Crystal, Symmetry, System, Theory, Remark, Result, measured
Ti6Nb4CoPd, I4/mmm, +1% biaxial strain in the (110) plane, hybrid DFT (HSE06), -, mean atomic volume 16.2 Å^3/atom, -
Ca2CuO3, Immm, -, PET-MAD-S 1.6 (machine-learned potential), -, lowest q = 0 optical phonon frequency ν_opt (minus sign if imaginary) 167.2 cm-1, -
Ta2O5, Cmmm, +3% [001]/[100] shear strain, DSH, -, calculated band gap 4.64 eV, unstrained Ta2O5 (phase not stated): band gap = 4.2 eV (300 K)
TiHfSi, Fmmm, -, DFT (PBEsol), without LO-TO splitting, highest optical phonon frequency at Γ 399 cm-1, -
GaLu2, I4/mmm, constrained to the Y2Ga lattice, DFT (r2SCAN), -, resistivity ρ at 300 K 40.2 uOhm cm, -
PoAlGaO4, I-4m2, -, r2SCAN+D4, without LO-TO splitting, highest optical phonon frequency at Γ 823 cm-1, -
GaCoRe2, F-43m, -, DFT (r2SCAN), -, density of electronic states g(E) within roughly 0.2 eV on either side of the Fermi level 0.223 states/eV per atom; mean Fermi speed 3.728 10⁵ m/s; spin polarisation near the Fermi level 37.32 %; highest spin moment of any atom 1.652 μ_B, -
Al4Cu, R-3m, -, SevenNet-l3i5 (machine-learned potential), -, heat of formation -0.06 eV atom⁻¹, -
In2AgNiPd, P3m1, at 4 GPa, LAK, -, density of electronic states g(E) within roughly 0.2 eV on either side of the Fermi level 0.521 states/eV per atom, -
Hg3PbTe4, P-43m, -, WC, -, polycrystalline longitudinal sound velocity 2.401 km s⁻¹; vt (polycrystal) 0.711 km s⁻¹; Debye temperature derived from elastic moduli 71.89 K, -
CdLiCsTeSe, C222_1, -, DFT (PBEsol), -, heat of formation -0.97 eV atom⁻¹, -
Al6TaCu, P4/mmm, -, HISS, -, calculated band gap 0.00 eV, -